BBaF2GaO3 [P63/m] | r²SCAN+D4 | theoretical lowest direct band-gap energy E_dir: 6.455 eV
C2SiTi [R3m], +2% biaxial strain parallel to (0001) | HISS | theoretical lowest direct band-gap energy E_dir: 2.290 eV | strain energy per atom: 12.71 meV per atom | average of the two in-plane principal stresses (tension taken as positive): 8.580 GPa
AgRbS [P63/mmc] | MN15 | theoretical lowest direct band-gap energy E_dir: 2.739 eV
Zn2ZrO4 [Imma] | HISS | theoretical lowest direct band-gap energy E_dir: 5.360 eV
In7P5As2 [R3m] | HSE06 | theoretical lowest direct band-gap energy E_dir: 0.873 eV
alpha-strontium metasilicate [C2/c], -1.6% biaxial strain parallel to (100) | r²SCAN+SOC | theoretical lowest direct band-gap energy E_dir: 5.440 eV
gallium orthotantalate (GaTaO4) [Cmmm], uniaxial [010] strain of +1% | DD-RSH-CAM | theoretical lowest direct band-gap energy E_dir: 4.609 eV
Al3N8Sc5 [R-3m] | HSE06 | theoretical lowest direct band-gap energy E_dir: 2.741 eV | mh* (harmonic average over directions): 0.446 m_0
CdGa4P4Se [R3m], at the lattice parameters of CdAl4P4Se | r²SCAN+D3(BJ)-ATM | theoretical lowest direct band-gap energy E_dir: 1.672 eV
Fr2AsOCl4F [I4mm] | HSE06 | theoretical lowest direct band-gap energy E_dir: 3.568 eV
KAsTe2 [R3m] | PBEsol | theoretical lowest direct band-gap energy E_dir: 1.132 eV
Br6Ca2InK [R3] | r²SCAN+SOC | theoretical lowest direct band-gap energy E_dir: 3.798 eV
HfMgN2 [R-3m], at the lattice parameters of MgTiN2 | WC | theoretical lowest direct band-gap energy E_dir: 1.756 eV
AlBiLiO6Sc [R3], uniaxial [1-100] strain of +1.5% | DD-r²SCANH | theoretical lowest direct band-gap energy E_dir: 3.482 eV
Sc2In2Y3N7 [R3m] | r2SCAN | theoretical lowest direct band-gap energy E_dir: 1.718 eV
lutetium(III) sulfide (Lu2S3) [Fddd], at the lattice parameters of Y2S3 | HISS | theoretical lowest direct band-gap energy E_dir: 3.306 eV